CaMgAg4 in #216; r²SCAN; density of states within about 0.2 eV of the Fermi level: 0.473 states/eV per atom; Drude plasma energy (mean over directions): 5.878 eV; resistivity times mean free path, ρλ (mean over directions): 11.65 10⁻¹⁶ Ω m²
MoNb6Pd in I4/mmm; r²SCAN+rVV10; density of states within about 0.2 eV of the Fermi level: 0.726 states/eV per atom
HfTiSe2Te2 in #156; r²SCAN+rVV10; density of states within about 0.2 eV of the Fermi level: 0.268 states/eV per atom
InGa3Sb2As2 in #160; LDA; density of states within about 0.2 eV of the Fermi level: 0.033 states/eV per atom
Mn2InAl in #123; HSE06; density of states within about 0.2 eV of the Fermi level: 0.365 states/eV per atom; spin polarisation near the Fermi level: -17.94 %; largest spin moment on one atom: 4.291 μB
NiAuSn in #139, [100] axis strained uniaxially by -1.5%; LDA (VWN); density of states within about 0.2 eV of the Fermi level: 0.660 states/eV per atom
Mn3Co4Ge in #139, ε_biax = +1.6% in the (100) plane; GGA-PBEsol; density of states within about 0.2 eV of the Fermi level: 0.594 states/eV per atom; spin polarisation near the Fermi level: 97.89 %; largest spin moment on one atom: 2.923 μB; energy relative to the unstrained cell: 7.414 meV/atom; mean in-plane stress, positive in tension: 6.370 GPa
BiSbAs2 in #160, [1-100] axis strained uniaxially by -0.5%; HSE06+D3(BJ); density of states within about 0.2 eV of the Fermi level: 0.143 states/eV per atom; energy relative to the unstrained cell: 0.183 meV/atom; uniaxial stress, positive in tension: -0.428 GPa